Calculated properties

A neutral vacancy on the Ba sublattice (V_Ba) (site 2 of 3) in Ba6In2O (P2_1/c) (periodic cell with 36 atoms) was studied in DFT-LDA, where its density of states within about 0.4 eV of the Fermi energy equals 0.949 states/eV per atom. Within r²SCAN, Ge incorporated on the In sublattice (Ge_In) in MnAgIn2Te4 (I-42m) (substituted fraction x = 1/8) is found to have a density of states within about 0.4 eV of the Fermi energy of 0.271 states/eV per atom, a spin polarisation of the electronic states near the Fermi level of -54.30 %, a net μ_spin per cell of 17.53 μB and a largest single-site spin moment (m_max) of 4.153 μB. Within optB86b-vdW, LaAg3Al (I4mm) is found to have a density of states within about 0.4 eV of the Fermi energy of 0.732 states/eV per atom. Within r²SCAN, In incorporated on the Sn sublattice (In_Sn) (site 1 of 3) in CaNb6Sn6 (P6/mmm) (substituted fraction x = 1/12) is found to have a density of states within about 0.4 eV of the Fermi energy of 0.533 states/eV per atom. YRuPbSi (P21/m) was studied in vdW-DF-cx, where its density of states within about 0.4 eV of the Fermi energy equals 0.381 states/eV per atom. Within BEEF-vdW, a neutral vacancy on the Mn sublattice (V_Mn) in MnFe3Ni4 (P2/m) (periodic cell with 32 atoms) is found to have a density of states within about 0.4 eV of the Fermi energy of 0.894 states/eV per atom, a spin polarisation of the electronic states near the Fermi level of -25.26 %, a net μ_spin per cell of 50.55 μB and a largest single-site spin moment (m_max) of 3.266 μB. Within optB86b-vdW, Te incorporated on the Pb sublattice (Te_Pb) in PbO2 (Pnma) (substituted fraction x = 1/8) is found to have a density of states within about 0.4 eV of the Fermi energy of 0.132 states/eV per atom. Nb substituting for Al in V3Al (Pm-3n) (12.5% Nb) was studied in r2SCAN+SOC, where its density of states within about 0.4 eV of the Fermi energy equals 1.290 states/eV per atom. Within optB88-vdW, a neutral native La interstitial (La_i) in La3Ru2Sn7 (P2/m) (periodic cell with 24 atoms) is found to have a density of states within about 0.4 eV of the Fermi energy of 0.539 states/eV per atom. Within HSE, Nb2Ir9Rh (P4/mmm) is found to have a density of states within about 0.4 eV of the Fermi energy of 0.561 states/eV per atom. Within BEEF-vdW, a neutral vacancy on the Ta sublattice (V_Ta) (site 2 of 2) in Ta3Ti2C5 (R-3m) (periodic cell with 40 atoms) is found to have a density of states within about 0.4 eV of the Fermi energy of 0.248 states/eV per atom. Within DFT-LDA, Y4CSeS2 (P2/m) is found to have a density of states within about 0.4 eV of the Fermi energy of 0.289 states/eV per atom.